Simulation summary

crystal	space group	system	functional	electron affinity [eV]
Cd1 Te2 Zn1 (100) surface	P-4m2	ZnTe-terminated, with CdTe beneath, from the bulk band edges	hybrid DFT (HSE06)	3.9
barium calcium tungsten oxide (101) surface	I4/m	terminated by a half-occupied layer of Ca, with BaO beneath, from the bulk band edges	hybrid DFT (HSE06)	-0.2